Simulation summary

With DFT-PBE, we obtain for half-Heusler ErPtSb a density of 11.30 g/cc, a decomposition energy (negative if stable) of -175 meV atom⁻¹ and a total density of states (TDOS) at E_F of 0.00 per eV per atom.

Calculations on rhombohedral Sr6Sb3Cl (R-3c, No. 167) with r²SCAN+rVV10 yield a density of 4.30 g/cc, a cohesive energy per atom of 3.55 eV/atom and a total density of states (TDOS) at E_F of 0.008 per eV per atom.

Calculations on rhombohedral CsGa27Ge25Te26 (R3, No. 146) with r²SCAN+rVV10 yield a density of 4.82 g/cc, a decomposition energy (negative if stable) of 49 meV atom⁻¹ and a cohesive energy per atom of 3.41 eV/atom.

Calculations on NaLiPdO2 (Imm2) with r²SCAN+rVV10 yield a density of 4.65 g/cc, a decomposition energy (negative if stable) of 59 meV atom⁻¹ and a cohesive energy per atom of 3.90 eV/atom.

Calculations on CdI2-type vanadium(II) chloride with DFT-r2SCAN yield a density of 3.00 g/cc, a decomposition energy (negative if stable) of -193 meV atom⁻¹ and a cohesive energy per atom of 4.14 eV/atom. As measured, VCl2 (P-3m1) has a density of 3.09 g/cm³ (hexagonal) and a cohesive energy of 3.98 eV per atom (heats of formation).

Calculations on orthorhombic ZrTcAl (Cmcm, No. 63) with DFT-r2SCAN yield a density of 7.04 g/cc, a decomposition energy (negative if stable) of -12 meV atom⁻¹, a cohesive energy per atom of 5.74 eV/atom and a total density of states (TDOS) at E_F of 0.72 per eV per atom.

Calculations on L12 ZrIr3 (Pm-3m) with DFT-PBE yield a density of 17.63 g/cc, a decomposition energy (negative if stable) of -216 meV atom⁻¹, a cohesive energy per atom of 7.79 eV/atom and a total density of states (TDOS) at E_F of 0.73 per eV per atom.

With DFT-r2SCAN, we obtain for rhombohedral YbSnO3 (R-3, No. 148) a density of 8.25 g/cc, a cohesive energy per atom of 5.21 eV/atom and a total density of states (TDOS) at E_F of 0.77 per eV per atom.

Calculations on monoclinic (C4H8O2)(Cl2) (C2/m, No. 12) with revPBE+D3 yield a density of 1.57 g/cc.

With DFT-r2SCAN, we obtain for MoN (P-6m2) (no spin) a density of 9.12 g/cc, a cohesive energy per atom of 5.69 eV/atom and a total density of states (TDOS) at E_F of 0.368 per eV per atom. Measurements on MoN (hexagonal) find a density of 9.2 g/cm³ (298 K).

Calculations on ScCuZnP2 (P3m1) with DFT-r2SCAN yield a density of 4.82 g/cc, a cohesive energy per atom of 4.06 eV/atom and a total density of states (TDOS) at E_F of 0.01 per eV per atom.

With DFT-r2SCAN, we obtain for tetragonal W4CrSi2B (I4/mcm, No. 140) a density of 13.71 g/cc, a decomposition energy (negative if stable) of 34 meV atom⁻¹, a cohesive energy per atom of 6.56 eV/atom and a total density of states (TDOS) at E_F of 0.48 per eV per atom.

With DFT-r2SCAN, we obtain for tetragonal EuSiF6 (P42/mcm, No. 132) a density of 4.84 g/cc, a decomposition energy (negative if stable) of 30 meV atom⁻¹ and a cohesive energy per atom of 5.23 eV/atom.

With r²SCAN+rVV10, we obtain for MnFeO3 (Pnma) a density of 4.83 g/cc and a cohesive energy per atom of 5.27 eV/atom. When MnFeO3 (bixbyite, Ia-3) is measured, the density is 4.945 g/cm³.

Calculations on Ir2MnAl (I4/mmm) with DFT-r2SCAN yield a density of 14.19 g/cc, a decomposition energy (negative if stable) of 17 meV atom⁻¹, a cohesive energy per atom of 6.02 eV/atom and a total density of states (TDOS) at E_F of 0.48 per eV per atom.

With r²SCAN+rVV10, we obtain for LiGaI3 (P-31m) a density of 4.41 g/cc, a decomposition energy (negative if stable) of 28 meV atom⁻¹ and a cohesive energy per atom of 2.65 eV/atom.

Calculations on trigonal NiMn2I2 (P-3m1, No. 164) with r²SCAN+rVV10 yield a density of 5.91 g/cc, a decomposition energy (negative if stable) of 504 meV atom⁻¹, a cohesive energy per atom of 3.05 eV/atom and a total density of states (TDOS) at E_F of 0.35 per eV per atom.

Calculations on KTi4As5 (R-3m) with DFT-PBEsol yield a density of 5.23 g/cc and a total density of states (TDOS) at E_F of 0.35 per eV per atom.

Calculations on tetragonal Mn4Ge (I4/m, No. 87) with DFT-r2SCAN yield a density of 6.82 g/cc, a decomposition energy (negative if stable) of -14 meV atom⁻¹, a cohesive energy per atom of 3.49 eV/atom and a total density of states (TDOS) at E_F of 0.44 per eV per atom.

With DFT-r2SCAN, we obtain for cubic K2FeIO6 (Fm-3m, No. 225) a density of 4.92 g/cc, a decomposition energy (negative if stable) of 59 meV atom⁻¹ and a cohesive energy per atom of 3.66 eV/atom.

With DFT-r2SCAN, we obtain for cubic Ba4Cu3SnO9 (Pm-3n, No. 223) a density of 6.56 g/cc, a decomposition energy (negative if stable) of 35 meV atom⁻¹ and a cohesive energy per atom of 4.87 eV/atom.

Calculations on orthorhombic KHSO4 (potassium bisulfate) (P212121, No. 19) with DFT-r2SCAN yield a density of 2.27 g/cc, a decomposition energy (negative if stable) of 20 meV atom⁻¹ and a cohesive energy per atom of 4.15 eV/atom. Experimentally, KHSO4 (rhombic, Pbca) has a density of 2.322 g/cm³ (specific gravity).

Calculations on orthorhombic LaN (lanthanum nitride) (Pnma, No. 62) with r²SCAN+rVV10 yield a density of 6.85 g/cc and a cohesive energy per atom of 6.10 eV/atom. In the lab, LaN (Fm-3m) shows a cohesive energy of 1205 kJ/mol (heats of formation). In the lab, LaN (cubic, Fm-3m) shows a density of 6.9 g/cm³ (theoretical).

With DFT-r2SCAN, we obtain for tetragonal CaPd2Si2 (I4/mmm, No. 139) a density of 5.91 g/cc, a decomposition energy (negative if stable) of -65 meV atom⁻¹, a cohesive energy per atom of 4.74 eV/atom and a total density of states (TDOS) at E_F of 0.51 per eV per atom.